Calculations on Y3Bi on amorphous ZrO2 with DFT-r2SCAN (remark: a learned potential made the glass) yield a work function of the parted electrode of 3.06 eV.

With r2SCAN+rVV10 with HSE06 band edges, we obtain for Ag (100) (Fm-3m)/LaOBr (001) (P4/nmm), lattice match 2 (remark: this method failed a lab check: a barrier's change between two metals on one substrate) an electron barrier of 1.09 eV and a hole barrier of 3.94 eV.

Calculations on a TiSi (001) (Pnma)/Al<sub>2</sub>TiO<sub>5</sub> (011) (Cmcm) stack with r2SCAN+rVV10 (remark: this method failed a lab check: work of separation) yield a work of separation of 1.11 J/m².

With r2SCAN+rVV10 with HSE06 band edges, we obtain for the LiZnP (110) (F-43m)/Pr<sub>2</sub>O<sub>2</sub>Te (101) (I4/mmm) heterointerface, lattice match 2 (remark: 4f levels left out) a valence offset (film less substrate) of 0.738 eV and a conduction offset (film less substrate) of 0.343 eV.

Calculations on a NbBO<sub>4</sub> (100) (I4<sub>1</sub>/amd)/SrTa<sub>4</sub>O<sub>11</sub> (10-12) (P6<sub>3</sub>22) stack with r2SCAN+rVV10 yield a shortest distance across of 1.84 Å.

Calculations on a film of Hf<sub>3</sub>Bi on HfO<sub>2</sub> with DFT-r2SCAN (remark: a learned potential made the glass; this method failed a lab check: effective work function on HfO₂) yield an effective work function of 3.39 eV.

With r2SCAN+rVV10 with HSE06 band edges, we obtain for P-3m1 Rb2PtC2(11-20) on I4/mmm Ca4P2O(101) a valence offset (film less substrate) of -0.0734 eV and a conduction offset (film less substrate) of -0.621 eV.

With r2SCAN+rVV10 with HSE06 band edges, we obtain for TiB<sub>2</sub> (10-12) (P6/mmm)/Na<sub>2</sub>PtO<sub>2</sub> (010) (Immm), lattice match 3 (remark: this method failed a lab check: a barrier's change between two metals on one substrate) an electron barrier of 1.37 eV and a hole barrier of 1.82 eV.